Simulation summary

Crystal  Space group  Case  Functional  Remark  Result
Sc3In3Ga2N8  P2/m  (010) plane strained biaxially by +2.4%, remaining dimensions unchanged  r2SCAN  doubtful: two programs disagree under PBEsol  strain energy per atom 18.62 meV/atom
PtSSe  P-3m1  -  vdW-DF3-opt2  -  enthalpy of formation -0.44 eV/atom
CsRbAgSb  P21/m  -  r2SCAN  without LO-TO splitting  top zone-centre optical mode 188 cm-1
YMnCoGe2  F222  -  r2SCAN  -  V/N 16.9 Å³ per atom
Al4NPAs2  P-42m  +1% isotropic strain within the (001) plane  PBEsol  -  theoretical bandgap 0.00 eV
Li4AgCl5  R3m  uniaxial strain ∥ [1-100]: +1%  GW (G0W0@PBEsol)  -  theoretical direct band gap 4.916 eV
Ca2Ir2ZnSi  P4mm  -  LDA  -  theoretical bandgap 0.00 eV
TaCoNi2  Fmmm  -  r2SCAN  doubtful: a missing or small moment may come from starting with too little spin, or none  electronic DOS in a window of about ±0.4 eV centered on the Fermi energy 1.057 states/eV per atom
BaAu3Ga2  P6/mmm  -  BEEF-vdW  -  electronic DOS in a window of about ±0.2 eV centered on the Fermi energy 0.461 states/eV per atom
CaPdZnGa2  I-4m2  -  PET-OMat-S (machine-learned potential)  -  min. optical phonon freq. at Γ (imag. as negative) 36.98 cm-1
MgAu5As  P4/mmm  -  r2SCAN  -  density 13.84 g/cm^3; mean distance to the closest neighbouring atom 2.779 Å; unit-cell parameter a 4.136 Å; c 7.602 Å; avg. 1NN shell distance (Au site) 2.927 Å
La4Hg3Ga  R-3m  -  vdW-DF3-opt2  -  V/N 28.3 Å³ per atom